otherwise H-covered Si(110), reaction BH2* + H* → BH* + H2(g) (elimination from an adsorbed fragment; the group's H leaves with the other site's H, and its B atom bonds to that site) at two bonded surface atoms (Si-BH2 and Si-H), 1.25 nm² cell by transition-state theory on HSE06-D3(BJ)//r2SCAN+rVV10 with a CCSD(T) cluster correction (remark: not checked against measurements; an unconfirmed saddle) → decimal log of the per-second rate constant for surmounting the reaction barrier at 400 °C -1.7, decimal log of the per-second rate constant for surmounting the reaction barrier at 600 °C 2.0, decimal log of the per-second rate constant for surmounting the reaction barrier at 800 °C 4.4, decimal log of the per-second rate constant for surmounting the reaction barrier at 1000 °C 6.0
α-cristobalite SiO2(101) with 4.9 single silanols per nm², reaction Hf-O-H* + SiCl4 → Hf-O-SiCl3* + HCl (next cycle's ligand exchange; following O-H* + HfCl4 → O-HfCl3* + HCl and then O-HfCl3* + H2O → O-HfCl2(OH)* + HCl and then O-HfCl2(OH)* + H2O → O-HfCl(OH)2* + HCl and then O-HfCl(OH)2* + H2O → O-Hf(OH)3* + HCl; the grafted Hf is bonded to one O and one OH of the surface), 1.63 nm² cell by transition-state theory on ωB97M-V//r2SCAN+rVV10 (remark: r2SCAN+rVV10 missed its lab check on barriers) → log₁₀ of the first-order rate constant for crossing the barrier from an intermediate, in s⁻¹, at 300 °C 3.0, log₁₀ of the first-order rate constant for crossing the barrier from an intermediate, in s⁻¹, at 400 °C 4.4